Na(N2H4)2(BH4) [Cc]
functional: r²SCAN
powder d: 0.13 pm/V
largest d with pump and harmonic polarised alike: 0.24 pm/V
Miller ratio: 0.055 pm/V

Se2S [P1]
functional: r²SCAN
powder d: 10.4 pm/V
largest d with pump and harmonic polarised alike: 21.2 pm/V
Miller ratio: 0.084 pm/V

ordered Mg0.5Zn0.5Te [Pmc2_1]
functional: r²SCAN
powder d: 13.1 pm/V
largest d with pump and harmonic polarised alike: 27.0 pm/V
Miller ratio: 0.095 pm/V

Pb15TiO17 [Pmm2]
functional: r²SCAN
powder d: 2.53 pm/V
largest d with pump and harmonic polarised alike: 3.36 pm/V
Miller ratio: 0.019 pm/V

8H-ZnS
functional: r²SCAN
powder d: 6.04 pm/V
largest d with pump and harmonic polarised alike: 11.5 pm/V
Miller ratio: 0.070 pm/V

Ba2BiScO5 [Cmc2_1]
functional: r²SCAN
powder d: 3.08 pm/V
largest d with pump and harmonic polarised alike: 4.25 pm/V
Miller ratio: 0.062 pm/V

WSe2 [P-6m2]
functional: r²SCAN
powder d: 3.93 pm/V
largest d with pump and harmonic polarised alike: 5.70 pm/V
Miller ratio: 0.004 pm/V

kesterite Ag2ZnGeS4 [I-4]
functional: r²SCAN
powder d: 17.3 pm/V
largest d with pump and harmonic polarised alike: 23.7 pm/V
Miller ratio: 0.105 pm/V

DyAl3Cl12 [P3112]
functional: r²SCAN
powder d: 0.11 pm/V
largest d with pump and harmonic polarised alike: 0.16 pm/V
Miller ratio: 0.034 pm/V

BaLaAlO4 [P2_12_12_1]
functional: r²SCAN
powder d: 0.79 pm/V
largest d with pump and harmonic polarised alike: 1.09 pm/V
Miller ratio: 0.035 pm/V

SeO2 [Cc]
functional: r²SCAN
powder d: 4.53 pm/V
largest d with pump and harmonic polarised alike: 10.9 pm/V
Miller ratio: 0.287 pm/V

ScNbPt2Sn2 [Pmn2_1]
functional: r²SCAN
powder d: 21.7 pm/V
largest d with pump and harmonic polarised alike: 27.8 pm/V
Miller ratio: 0.005 pm/V

Ag3AsSe3 [R3c]
functional: r²SCAN
powder d: 30.2 pm/V
largest d with pump and harmonic polarised alike: 45.8 pm/V
Miller ratio: 0.061 pm/V

BaCu2GeSeS3 [P1]
functional: r²SCAN
powder d: 33.0 pm/V
largest d with pump and harmonic polarised alike: 60.3 pm/V
Miller ratio: 0.239 pm/V

Na2In2SiS6 [Cc]
functional: r²SCAN
powder d: 3.91 pm/V
largest d with pump and harmonic polarised alike: 7.51 pm/V
Miller ratio: 0.124 pm/V

Sr(OH)2·H2O [Pmc2_1]
functional: r²SCAN
powder d: 0.35 pm/V
largest d with pump and harmonic polarised alike: 0.50 pm/V
Miller ratio: 0.083 pm/V

YScV2O8 [I-4m2]
functional: r²SCAN
powder d: 1.62 pm/V
largest d with pump and harmonic polarised alike: 2.22 pm/V
Miller ratio: 0.045 pm/V

ZnIn2Te2Se2 [P1]
functional: r²SCAN
powder d: 57.0 pm/V
largest d with pump and harmonic polarised alike: 90.2 pm/V
Miller ratio: 0.174 pm/V

Sr3La4O9 [R3]
functional: r²SCAN
powder d: 2.21 pm/V
largest d with pump and harmonic polarised alike: 3.17 pm/V
Miller ratio: 0.102 pm/V

half-Heusler FeTiTe
functional: r²SCAN
powder d: 33.5 pm/V
largest d with pump and harmonic polarised alike: 45.8 pm/V
refractive index: 4.384
Miller ratio: 0.006 pm/V

Ca(AsF6)2 [P-4m2]
functional: r²SCAN
powder d: 0.27 pm/V
largest d with pump and harmonic polarised alike: 0.37 pm/V
Miller ratio: 0.328 pm/V

MgGaON [Pca2_1]
functional: r²SCAN
powder d: 0.40 pm/V
largest d with pump and harmonic polarised alike: 0.57 pm/V
Miller ratio: 0.014 pm/V

PbTiO4 [I4_1md]
functional: r²SCAN
powder d: 1.87 pm/V
largest d with pump and harmonic polarised alike: 4.23 pm/V
Miller ratio: 0.010 pm/V

BaCu2GeS4 [P3_121]
functional: r²SCAN
powder d: 1.50 pm/V
largest d with pump and harmonic polarised alike: 2.17 pm/V
Miller ratio: 0.007 pm/V

CdSb2 [I4122]
functional: r²SCAN+rVV10
powder d: 0.00 pm/V
largest d with pump and harmonic polarised alike: 0.00 pm/V

cubic CsClO4 [F-43m]
functional: r²SCAN
powder d: 0.28 pm/V
largest d with pump and harmonic polarised alike: 0.38 pm/V
refractive index: 1.452
Miller ratio: 0.206 pm/V
expt.: CsClO4 (Pnma): refractive index = 1.48 (at 589 nm)

ordered ZnSe0.875S0.125 [F-43m]
functional: r²SCAN
powder d: 17.7 pm/V
largest d with pump and harmonic polarised alike: 24.1 pm/V
refractive index: 2.506
Miller ratio: 0.120 pm/V

LaInO3 [P6_3cm]
functional: r²SCAN
powder d: 0.46 pm/V
largest d with pump and harmonic polarised alike: 0.49 pm/V
Miller ratio: 0.014 pm/V

In2S3 [Cmc2_1]
functional: r²SCAN
powder d: 5.00 pm/V
largest d with pump and harmonic polarised alike: 7.84 pm/V
Miller ratio: 0.035 pm/V

Ba5(BO3)3Cl [C2221]
functional: r²SCAN
powder d: 0.49 pm/V
largest d with pump and harmonic polarised alike: 0.67 pm/V
Miller ratio: 0.054 pm/V

Sr3Ga3Ge2SbO14 [P321]
functional: r²SCAN
powder d: 0.83 pm/V
largest d with pump and harmonic polarised alike: 1.20 pm/V
Miller ratio: 0.073 pm/V

Na3Ca3InP4 [P6_3mc]
functional: r²SCAN
powder d: 14.9 pm/V
largest d with pump and harmonic polarised alike: 17.0 pm/V
Miller ratio: 0.085 pm/V